Simulation summary

When AuCoCu3In in No. 156 is calculated with HSE, the computed Eg is 0.00 eV.
We ran PET-OMAD-S (machine-learned potential) on As2Cu6Sr in No. 123 and found that its ΔHf is -0.27 eV per atom.